DFT results

largely disordered Pd3Be/a-ZrO2 interface, interfacial oxygen 4.5 nm⁻²; r2SCAN (remark: a learned potential made the glass); Φm,vac (separated metal slab) 5.603 eV